{"formula": "P4/mmm FePt(001) on R3m BaTiO3(11-20)", "xc": "r2SCAN+rVV10 with HSE06 band edges", "remark": "this method failed a lab check: a barrier's change between two metals on one substrate", "n-SBH [eV]": 0.343, "p-SBH [eV]": 3.32}
{"formula": "4H-SiC/a-Ti0.9Hf0.1O2 interface", "xc": "r2SCAN with hybrid band edges", "remark": "a learned potential made the glass; this method failed a lab check: barrier for electrons", "conduction band discontinuity (Ti0.9Hf0.1O2 relative to 4H-SiC) [eV]": -0.399}
{"formula": "Zr5Si3 on InGaP2(001)", "xc": "r2SCAN with HSE06 band edges", "remark": "this method failed a lab check: a barrier's change between two contacts on one III–V crystal; this method failed a lab check: a barrier's change between two nitrides or other such compounds on Si or Ge", "n-SBH [eV]": 0.791, "p-SBH [eV]": 0.942}
{"formula": "interface between Mg(0001) and KBr(001) (rock salt type)", "xc": "r2SCAN+rVV10 with HSE06 band edges", "n-SBH [eV]": 2.24}
{"formula": "Pm-3m ZrRu(110) on Cmc21 Si2N2O(010)", "xc": "r2SCAN+rVV10 with HSE06 band edges", "remark": "this method failed a lab check: a barrier's change between two metals on one substrate", "n-SBH [eV]": 3.27, "p-SBH [eV]": 3.38}
{"formula": "ScS(100) deposited on cubic ZnS(110)", "xc": "r2SCAN+rVV10 with HSE06 band edges", "remark": "this method failed a lab check: a barrier's change between two metals on one substrate", "n-SBH [eV]": 0.865, "p-SBH [eV]": 2.54}
{"formula": "ML BiOBr supported on Cu(110)", "xc": "r2SCAN+rVV10 with HSE06 band edges", "remark": "this method failed a lab check: a barrier's change between two contacts, against spectra", "n-SBH [eV]": -0.584, "p-SBH [eV]": 3.69}
{"formula": "Ag(100) deposited on LiO(10-12), fit 2", "xc": "r2SCAN+rVV10 with HSE06 band edges", "remark": "this method failed a lab check: a barrier's change between two metals on one substrate", "n-SBH [eV]": 3.23, "p-SBH [eV]": 1.13}